{"formula": "monoclinic VCl2·2H2O", "sg": "C2/m, monoclinic", "xc": "r2SCAN+rVV10", "density [g/cm³]": 2.20, "energy above competing phases [meV/atom]": 18, "cohesive energy [eV/atom]": 3.82}
{"formula": "orthorhombic barium protactinium oxide BaPa2O6", "sg": "Immm, orthorhombic", "xc": "DFT-r2SCAN", "density [g/cm³]": 8.95, "energy above competing phases [meV/atom]": 82, "cohesive energy [eV/atom]": 7.25}
{"formula": "orthorhombic KTeF7", "sg": "Fmm2, orthorhombic", "xc": "DFT-r2SCAN", "formation energy [eV/atom]": -2.34}
{"formula": "cubic LiCaGdSn intermetallic", "sg": "F-43m, cubic", "xc": "DFT-r2SCAN", "largest atomic moment [μB]": 7.41, "magnetisation [T]": 0.00, "size of the spin polarisation at Fermi level [%]": 0.0, "lead of parallel spins over the best other order [meV per magnetic atom]": -60}
{"formula": "Ti5In3", "sg": "P4/mmm", "xc": "DFT-r2SCAN", "volume [Å³/atom]": 18.8}
{"formula": "hexagonal Ac2MgSiO6", "sg": "P6_3mc, hexagonal", "xc": "PBE0", "band gap by PBE0 [eV]": 6.58}
{"formula": "rhombohedral Ba6La2Au3 intermetallic", "sg": "R-3m, rhombohedral", "xc": "DFT-PBEsol", "formation energy [eV/atom]": -0.31}
{"formula": "Cs3W2I9", "sg": "R3m", "xc": "r2SCAN+rVV10", "volume [Å³/atom]": 40.0}